Calculations on the point defect Ag_{C} in 3C-carborundum (F-43m) (charge +3, no free-carrier scattering) with PBEsol (partly with r2SCAN force constants) + T-matrix and Boltzmann transport (remark: the same calculation in r2SCAN missed its lab check on dopants that give free carriers; the defect's scattering is probably a little low; from a small supercell, whose images affect the defect strongly) yield a lattice heat conductivity for 1 × 10¹⁷ defects per cubic centimetre at 300 K of 478 W/mK, a phonon thermal conductivity at 300 K and a defect density of 1 × 10¹⁸ cm⁻³ of 463 W/mK, a k_L (300 K, defect conc. 1e19 cm⁻³) of 382 W/mK and a phononic thermal conductivity at 300 K with 1 × 10²⁰ defects per cubic centimeter of 173 W/mK.